{"compound": "orthorhombic Pt₂GeSi (100) surface", "space_group": "Pmn2₁, no. 31", "system": "film 3.6 angstroms in thickness", "method": "PBEsol", "mean NN distance [Å]": 2.430, "film thickness t from the outermost nuclear positions [Å]": 2.980, "closest atom–atom distance [Å]": 2.392}
{"compound": "orthorhombic NbVAsP (100) surface", "space_group": "Imm2, no. 44", "system": "film 10.0 angstroms in thickness", "method": "PBE", "mean NN distance [Å]": 2.440, "film thickness t from the outermost nuclear positions [Å]": 8.756, "closest atom–atom distance [Å]": 2.340}
{"compound": "orthorhombic Ni₂GeSi (010) surface", "space_group": "Pmc2₁, no. 26", "system": "film 17.3 angstroms in thickness", "method": "PBE", "mean NN distance [Å]": 2.310, "film thickness t from the outermost nuclear positions [Å]": 15.84, "closest atom–atom distance [Å]": 2.231}
{"compound": "1T-SnSe₂", "space_group": "P3̄m1, no. 164", "system": "sheet, 1L nanosheet", "method": "PBE+D3(BJ)", "mean NN distance [Å]": 2.724, "thickness t measured between outermost atomic centres [Å]": 3.198, "cell length a [Å]": 3.819}
{"compound": "rhombohedral Mg₂Pt₃O₈ (0001) surface", "space_group": "R3̄m, no. 166", "system": "film 4.8 angstroms in thickness", "method": "PBEsol", "mean NN distance [Å]": 1.942, "film thickness t from the outermost nuclear positions [Å]": 2.966, "closest atom–atom distance [Å]": 1.900}
{"compound": "Mo₂Re₂SeS₇", "system": "sheet", "method": "PBEsol", "mean NN distance [Å]": 2.385, "thickness t measured between outermost atomic centres [Å]": 3.453, "cell length a [Å]": 6.247, "unit-cell parameter b [Å]": 10.89, "average distance between S and its 3 nearest neighbours [Å]": 2.397, "average distance between Se and its 3 nearest neighbours [Å]": 2.530}
{"compound": "orthorhombic VWN₂ (100) surface", "space_group": "Imm2, no. 44", "system": "film 8.4 angstroms in thickness", "method": "PBEsol", "mean NN distance [Å]": 2.045, "film thickness t from the outermost nuclear positions [Å]": 6.824, "closest atom–atom distance [Å]": 1.964}
{"compound": "tetragonal Zr₂Ga (101) surface", "space_group": "I4/mcm, no. 140", "system": "film 10.5 angstroms in thickness", "method": "PBEsol", "mean NN distance [Å]": 2.769, "film thickness t from the outermost nuclear positions [Å]": 8.773, "closest atom–atom distance [Å]": 2.667}
{"compound": "Zn4S3Te", "space_group": "P3m1", "system": "(11-20) surface, 3.9 Å film", "method": "PBEsol", "mean NN distance [Å]": 2.279, "film thickness t from the outermost nuclear positions [Å]": 2.960, "closest atom–atom distance [Å]": 2.234}
{"compound": "tetragonal CoSbO₄ (100) surface", "space_group": "I4̄m2, no. 119", "system": "film 3.9 angstroms in thickness", "method": "PBE", "mean NN distance [Å]": 1.905, "film thickness t from the outermost nuclear positions [Å]": 2.757, "closest atom–atom distance [Å]": 1.848}
{"compound": "tetragonal FeCo₂Ni₃ (110) surface", "space_group": "P4mm, no. 99", "system": "film 5.2 angstroms in thickness", "method": "PBEsol", "mean NN distance [Å]": 2.414, "film thickness t from the outermost nuclear positions [Å]": 3.523, "closest atom–atom distance [Å]": 2.402}
{"compound": "fcc La", "space_group": "Fm-3m", "system": "(001) surface, 10.3 Å film", "method": "r2SCAN", "mean NN distance [Å]": 3.640, "film thickness t from the outermost nuclear positions [Å]": 7.618, "closest atom–atom distance [Å]": 3.640}
{"compound": "Ag2HgSiTe4", "space_group": "I-42m", "system": "(100) surface, 15.5 Å film", "method": "LDA", "mean NN distance [Å]": 2.590, "film thickness t from the outermost nuclear positions [Å]": 15.66, "closest atom–atom distance [Å]": 2.454}
{"compound": "monoclinic GeSSe", "space_group": "P2₁/m, no. 11", "system": "sheet, 3L", "method": "PBE+D3(BJ)", "mean NN distance [Å]": 2.461, "thickness t measured between outermost atomic centres [Å]": 14.81, "average layer-to-layer distance [Å]": 5.880}
{"compound": "B5N2P3", "space_group": "Imm2", "system": "(010) surface, 14.8 Å film", "method": "PBE", "mean NN distance [Å]": 1.703, "film thickness t from the outermost nuclear positions [Å]": 13.65, "closest atom–atom distance [Å]": 1.512}
{"compound": "tetragonal WSi₂ (100) surface", "system": "film 6.5 angstroms in thickness", "method": "PBE", "mean NN distance [Å]": 2.555, "film thickness t from the outermost nuclear positions [Å]": 4.791, "closest atom–atom distance [Å]": 2.544}